r²SCAN predicts that ThCu2Sn (P63/mmc) has a formation energy per atom of -0.42 eV per atom.